First-principles data

At the r²SCAN+rVV10 level, magnesium cadmium zinc telluride (MgCdZn2Te4) [Pm, monoclinic] shows a net magnetization of 0.00 μ_B/atom.